DFT results

[rVV10] orthorhombic YTeBr (Pmmn, orthorhombic), two-dimensional crystal, layer number N = 1: cleavage energy E_cl = 0.3 J/m²
[rVV10] monoclinic Nb₂PdS₂Se₄ (C2/m, monoclinic), two-dimensional crystal, layer count 2: cleavage energy E_cl = 0.5 J/m²